Calculated properties

NaSnAs (P63mc) | r2SCAN+rVV10 (remark: without LO-TO splitting) | highest zone-center phonon frequency: 228 cm⁻¹